Simulation summary

Within r2SCAN+rVV10, GaCuGe$_2$P$_4$ [P-42m, No. 111] is found to have a computed direct gap E$_g$^dir of 0.44 eV.
Within r2SCAN+rVV10, BiCs$_3$Te$_3$ [P2$_1$3, No. 198] (temperature: 300) is found to have a κ$_L$ along the highest-κ direction at room temperature (r2SCAN, BTE) of 0.18 W/mK, an average lattice thermal conductivity κ$_L$ at room temperature without isotope scattering (Boltzmann transport equation, r2SCAN) of 0.18 W/mK, a τ$_{4ph}$⁻¹/τ$_{tot}$⁻¹ for heat-carrying modes (r2SCAN-BTE, T = 300 K) of 11.0 %, a phonon mean-free-path at a normalised accumulated thermal conductivity of 0.5 at room temperature (Peierls–Boltzmann equation, r²SCAN) of 9.4 nm, a κ$_{ph}$,a (300 K, r2SCAN BTE) of 0.18 W/mK and a κ$_{lat}$,b (300 K, BTE, r2SCAN) of 0.18 W/mK.
GaCd$_2$Ag$_2$AsSe$_6$ [Cm, No. 8] was studied in DFT (r2SCAN), where its net magnetic moment μ equals 0.0 μ_B/atom.
Cu$_2$Cs$_6$Si$_2$PoTe$_7$ [P2$_1$, No. 4] was studied in hybrid DFT (HSE06), where its formation energy equals -0.8 eV atom⁻¹.